As measured, unstrained ZnGeN2 (Pna21) has a band gap of 3.2 eV. Calculations on ZnGeN2 (zinc germanium dinitride) (R-3m) (on the lattice of ZnSiN2) with AM05 yield a calculated electronic band gap of 1.3 eV.
Calculations on AuSnSrZn2 (I4mm) with WC yield a density of states within about 0.2 eV of the Fermi energy of 0.370 states/eV per atom.
With HSEsol, we obtain for RbAlO2 (rubidium aluminate) (I-42d) a calculated lowest direct bandgap of 5.664 eV.
Measurements on unstrained SrTiO3 (cubic, Pm-3m) find a static permittivity of 300. Calculations on SrTiO3 (strontium titanium oxide) (Pnma) (on the lattice of CaTiO3) with r2SCAN (remark: doubtful: two programs disagree under PBEsol) yield a static dielectric constant of 106.
With PBEsol, we obtain for AgAl2CuTe4 (I-4) a ΔHf of -0.3 eV atom⁻¹.
Calculations on AgCu4Zr (F-43m) with PET-OMat-S (machine-learned potential) (remark: without LO-TO splitting) yield a top zone-centre optical mode of 318 cm-1.
With r2SCAN, we obtain for CoRh2Ni (I-4m2) (on the lattice of CoRh2Pt) a magnetization M of 1.3 Bohr magnetons per atom.
With r2SCAN, we obtain for Fe2NiPt (R-3m) (remark: without LO-TO splitting) a top zone-centre optical mode of 262 cm-1.
Calculations on InSn (P4/mmm) (+1% uniaxial strain along [100]) with optPBE-vdW (remark: doubtful: the k-mesh, or the interpolation on it, may be too coarse) yield a cell volume per atom of 29 Å³ per atom.
With HSE06, we obtain for Ba2CrNbO6 (Fm-3m) (remark: not the ground state) an electron band mass of 0.60 m₀.
With HSE06, we obtain for NiPtV6 (Pm-3) a B0 of 236 GPa.
Calculations on Cd2SeTe (P3m1) with SG4 yield a calculated electronic band gap of 0.2 eV.
Calculations on BF4Ga (I-42m) with PBEsol yield a calculated electronic band gap of 4.7 eV.
Calculations on GaN4Sb3 (P3m1) with MACE-MPA-0 (machine-learned potential) yield a single-crystal elastic constant C44 of 23.01 GPa, a ν (Hill average) of 0.422, a polycrystalline longitudinal sound velocity of 4.128 km/s, a polycrystalline transverse sound velocity of 1.518 km/s and a θD^el of 203.0 K.
Calculations on GaGeIO6 (P312) with PBEsol (remark: doubtful) yield a static dielectric constant of 62.
Calculations on Fe2MgO3 (C2/m) (at 3 GPa) with HSE06 (remark: not the ground state; doubtful) yield a magnetization M of 0.0 Bohr magnetons per atom.
Calculations on PtSn2S5Se (P3m1) with r2SCAN+D3(BJ) (remark: without LO-TO splitting) yield a top zone-centre optical mode of 364 cm-1.
Calculations on Y2ScRh3Ni3In3 (Imm2) with r2SCAN yield a density of states within about 0.4 eV of the Fermi energy of 0.635 states/eV per atom.
With HSE06, we obtain for BaGeMg (Pnma) a calculated electronic band gap of 0.4 eV.
With HSE12, we obtain for CuNb (P4/mmm) a density of states within about 0.2 eV of the Fermi energy of 0.672 states/eV per atom and an average band velocity magnitude at EF of 5.709 10⁵ m/s.
Calculations on PdZn2 (P-3m1) with RPA@r2SCAN yield a ΔHf of -0.3 eV atom⁻¹.
With PBEsol, we obtain for MgCrTeO6 (P312) a magnetization M of 0.2 Bohr magnetons per atom.
Calculations on AgSeTeY (Cmm2) with PBEsol yield an electron band mass of 0.40 m₀.
With PET-OMat-S (machine-learned potential), we obtain for B2NiPd (Pmn21) (remark: without LO-TO splitting) a top zone-centre optical mode of 749 cm-1.